DFT-r2SCAN gives Rh₂IrPt [Pmmm] a lightness in the CIE L*a*b* color space of 91, a color coordinate a* of -1, a b* value of 2 and a C* (CIELAB color) of 2.
DFT-HSE06 predicts that C₆H₁₄Cl₂FeNO₅ [P1̄] has a calculated E_gap of 3.63 eV.